Computed values

AgYSSe (space group R3m), on the lattice of NaYSSe | hybrid DFT (HSE06) | calculated bandgap: 2.62 eV
Ti<sub>3</sub>W<sub>3</sub>Ge<sub>2</sub>Si (space group P-62m, No. 189) | MACE-MPA-0 (machine-learned potential) | lowest optical phonon frequency at Γ (imaginary shown as negative): 108.3 cm^-1
Re<sub>2</sub>CoGa (space group F-43m, No. 216) | DFT-PBEsol (remark: without LO-TO splitting) | highest Γ-point phonon frequency: 210 cm^-1
Ca<sub>2</sub>SrWO<sub>6</sub> (space group C2/m, No. 12) | Hartree-Fock | isotropic shear modulus μ (Hill approximation): 51.56 GPa | Hill-averaged Young's modulus: 134.9 GPa | Hill-averaged Poisson ratio: 0.308 | longitudinal acoustic velocity (polycrystalline average): 6.000 km s⁻¹ | transverse acoustic velocity v<sub>T</sub> in polycrystalline form: 3.161 km s⁻¹
CrGa2S4 (space group P-3m1), +1.5% biaxial strain in the (0001) plane, other dimensions held | hybrid DFT (HSE06) | net magnetization: 0.57 μB/atom
Cs<sub>2</sub>RbIr<sub>3</sub>S<sub>6</sub> (space group Cm, No. 8) | r2SCAN+SOC (remark: doubtful: it includes the strain energy of another functional's geometry) | ΔE<sub>mix</sub> vs. R3m CsIrS<sub>2</sub> and R3m RbIrS<sub>2</sub>: 3.480 meV/atom
Ti2WGe2Si4 (space group C222) | PBEsol+DMFT | calculated bandgap: 0.00 eV
MgGa4P4S (space group R3m) | DFT (LDA) | directionally averaged hole effective mass (harmonic mean): 0.234 mₑ